formula  system  theory  d$_{min}$(Ir_ads-Ir_surf) [Å]  d(C_ads–Ir_surf), shortest [Å]  d(O_ads–Ir_surf), shortest [Å]  longest carbon-carbon bond length in the adsorbate [Å]  Ir–O bond length in the adsorbate [Å]  longest C-O bond length in the adsorbate [Å]
Ir(acac) adsorbed on Ir(100)  acac: acetylacetonate  rev-vdW-DF2  2.49  2.19  2.01  1.51  1.93  1.40